Calculated properties

Task: estimate the DD-PBE0 on HSE06 geometries result for Ag on the Ga site (Ag$_\text{Ga}$) in GaN (charge +1, spin 3/2, about C3v symmetry, nucleus: Ga with 4 N at 1.94 to 1.95 Å, 6.1 Å from the atom with the most spin, mean of 6 alike) (remark: the isotropic part lacks core polarization).
Answer: gallium-69 contact hyperfine constant -2.22 MHz and axial hyperfine coupling constant b of ⁶⁹Ga (with A∥ = a + 2b) 0.20 MHz